PBEsol predicts that a nanosheet of GeS has an electron affinity of 3.34 eV.
LDA gives a sheet of InGa5Te6 (-2.4% biaxial strain in its plane) an electron affinity of 3.44 eV.